Calculated properties

At the DD-PBE0 on HSE06 geometries level, Ca substituting for Al in α-Al$_2$O$_3$ (charge +1, spin 1, about C1 symmetry, nucleus: Al with 6 O at 1.80 to 2.12 Å, 2.12 Å from the atom with the most spin) shows a ²⁷Al quadrupolar coupling constant of -6.69 MHz and a N↑ − N↓ in the atom's Voronoi cell of -0.008 electrons.
At the DD-PBE0 on HSE06 geometries level, a C–C defect pair (C$_{\mathrm{N}}$–C$_{\mathrm{N}}$) in 2H-AlN (charge -1, spin 1/2, about Cs symmetry, nucleus: Al with 3 N at 1.90 to 1.91 Å and 1 C at 1.91 Å, 3.63 Å from the atom with the most spin, mean of 2 alike) shows a ²⁷Al quadrupolar coupling constant of -8.02 MHz and a N↑ − N↓ in the atom's Voronoi cell of 0.002 electrons.